Calculated properties

SrMgSi (space group Pnma) / DFT (r2SCAN) / length of lattice vector a: 7.820 Å / length of lattice vector b: 4.599 Å / unit-cell edge length c: 8.467 Å
Mo₃Nb₂HfN₆ (space group P312), point defect W_Nb (site 2 of 2), 1-in-6 replacement / optB88-vdW (remark: doubtful: it includes the strain energy of another functional's geometry) / substitutional energy: 1.45 eV